Simulation summary

When an ultrathin sheet of GeSb2SeTe3 is calculated with rVV10 (remark: doubtful), the conduction band minimum below the vacuum level is 4.22 eV.